PBEsol run on Ti3VO8 (space group P1), neutral V interstitial, 36-atom cell (remark: doubtful) finished: maximum local spin moment = 1.621 μ_B
PBEsol run on InN (space group F-43m), Mn substituting for In, 1 in 16 finished: M_tot per cell = 3.928 μ_B, maximum local spin moment = 3.167 μ_B
PBE run on Pd6GeSi2 (space group P3), neutral vacant Si site (site 2 of 2), 27-atom supercell finished: mean radial displacement of the defect's first coordination shell (positive outward) = -0.044 angstrom, maximum host-atom displacement Δr_max = 0.201 angstrom
LAK run on 2H-Ge finished: theoretical VBM–CBM gap = 0.42 eV